Task: estimate the AM05 result for Ta3Cu2AuZn6 (space group Cmmm, orthorhombic) (remark: doubtful: it includes the strain energy of another functional's geometry).
Answer: ΔH_mix relative to TaCuZn2 (P4/mmm) and TaAuZn2 (P4/mmm) -0.623 meV per atom